Simulation summary

compound; space group; system; theory; remark; result
hexagonal La2O3; P-3m1; Fe on La's site, net spin 5 μB at charge 0 and 4 μB at charge -1; DFT (r2SCAN); this method missed its lab check; "charge-state transition level (0/1-) referenced to the VBM 2.68 eV; charge-state transition level (0/1-) under the CBM 1.55 eV"
Nb substituting for W next to P substituting for Se in free-standing single-layer 2H-WSe₂; -; -; r2SCAN+rVV10; such values missed their lab check; "charge-state transition level (1-/2-) referenced to the VBM 1.50 eV; charge-state transition level (1-/2-) under the CBM 0.20 eV; position of the -1/-2 defect transition level relative to E_vac -3.85 eV"
sapphire (alumina); -; Ca_Al–Ca_Al, global-minimum configuration found for each charge state; hybrid DFT (HSE06); not checked against measurements; "charge-state transition level (0/1-) referenced to the VBM 1.49 eV; dε(0/-1)/dP, referenced to the VBM -8 meV/GPa; linear pressure coefficient of E_CBM − ε(0/-1) 60 meV/GPa"
tetragonal ordered In₀.₅Al₀.₅P; P4̄m2; point defect Pb_In; G0W0@r2SCAN + r2SCAN relaxation energies; "spin-orbit coupling matters here, and is left out; not converged with the cell's size; not checked against measurements"; "charge-state transition level (1+/0) referenced to the VBM 1.54 eV; charge-state transition level (0/1-) referenced to the VBM 1.96 eV"